With DFT-r2SCAN, we obtain for the (001) surface of Ba11In6O3 (I4/mcm) a surface energy of 0.50 J/m2.

With DFT-PBEsol, we obtain for BaHf(BO3)2 (No. 167) a shear modulus of 35 GPa and a Young's modulus of 94 GPa.

With r2SCAN+rVV10, we obtain for Li6CaCl8 (Fm-3m) a shear modulus of 20 GPa and a Young's modulus of 50 GPa.

Calculations on tristrontium aluminate (Sr3Al2O6) (No. 146) with DFT-HSE06 yield a calculated band gap of 5.07 eV. In the lab, Sr3Al2O6 (Pa-3) shows a band gap of 6.3 eV.

Calculations on FeAg24Sn7 (Imm2) with DFT-r2SCAN yield a net magnetic moment of 0.11 μB/atom.

With DFT-r2SCAN, we obtain for Sc4AgZn3 (No. 123) a formation energy of -0.37 eV/atom.

Calculations on Na2ZrS3 (No. 12) with r2SCAN+rVV10 yield a volume of 20.7 Å³/atom.

Calculations on Sr3Ga2O6 (No. 139) with HSEsol yield a calculated least direct gap of 3.66 eV, a density of 5.70 g/cm³ and an energy above competing phases of 13 meV/atom.

With DFT-r2SCAN, we obtain for Y36VW5O72 (No. 2) a density of 5.77 g/cm³, an energy above competing phases of 18 meV/atom, a cohesive energy of 7.09 eV/atom and a states at Fermi level of 0.21 per eV per atom.

Calculations on ZrSe2 (R-3m) with r2SCAN+rVV10 yield a net magnetic moment of 0.00 μB/atom.

Calculations on Ba2Ag2Te3 (No. 12) with DFT-HSE06 yield a calculated least direct gap of 2.08 eV and a calculated band gap with spin-orbit coupling of 1.77 eV.

Calculations on a (110)-oriented Cu2GaAlTe4 surface (No. 82) with r2SCAN+rVV10 yield a surface energy of 0.51 J/m2.

With DFT-r2SCAN, we obtain for Ca2MoN3 (C2/c) a density of 4.16 g/cm³, an energy above competing phases of 103 meV/atom, a cohesive energy of 5.09 eV/atom and a states at Fermi level of 0.24 per eV per atom.

With DFT-HSE06, we obtain for AgZnInSe3 (No. 20) a calculated band gap of 1.22 eV.

Calculations on ScSbS3 (No. 160) with optB86b-vdW yield a formation energy of -1.12 eV/atom.

With DFT-HSE06, we obtain for vanadium(IV) oxide sulfate (VO(SO4)) (No. 129) a formation energy of -1.89 eV/atom. As measured, VO(SO4) (phase not stated) has a formation enthalpy of -312.5 kcal/mol (298 K).

With DFT-r2SCAN, we obtain for the (001) surface of Hf3TiO8 (I-42m) an adsorption energy of whole H2 in r2SCAN of -0.09 eV.

Calculations on a (130)-oriented CaBi2 surface (No. 63) with r2SCAN+rVV10 yield a work function of 3.70 eV.

With r2SCAN+U, we obtain for Cr2SnTeO8 (Cmmm) a largest atomic moment of 2.42 μB, a magnetisation of 0.00 T and a lead of parallel spins over the best other order of -7 meV per magnetic atom.

With r2SCAN+rVV10, we obtain for InTe (I4/mmm) a formation energy of -0.38 eV/atom. As measured, InTe (I4/mcm) has a formation enthalpy of -17.2 kcal/mol (298 K).

With DD-RSH-CAM with spin-orbit coupling, we obtain for CsLuCdTe3 (No. 63) a calculated band gap of 2.32 eV.

With DFT-r2SCAN, we obtain for a (01-12)-oriented SrCu2GeS4 surface (No. 154) (remark: on (01−12), next to Cu and S) a barrier to splitting gaseous H2 in r2SCAN of 0.569 eV, a barrier to splitting adsorbed H2 in r2SCAN of 0.68 eV and a transition-state energy for splitting H2 in r2SCAN of 0.57 eV.

With DFT-r2SCAN, we obtain for the He_i defect in BiInO4 (No. 65) a binding energy of one added He atom of -1.14 eV, a volume that one added He atom takes up of 1.8 Å³ and a change of the cell's net moment with one He atom added of 0.00 μB.

With DFT-r2SCAN, we obtain for a (101)-oriented Ca16CrSi7O32 surface (No. 1) a surface energy of 1.01 J/m2.